First-principles data

## wurtzite BAs (P63mc), -4.5% uniaxial strain along [0001], other dimensions held
mTASK results
computed band gap: 1.2 eV
lab value: unstrained BAs (cubic, F-43m): band gap = 1.81 eV